formula  method  static k value
leningradite (PbCu₃V₂O₈Cl₂)  r2SCAN and HSE06  15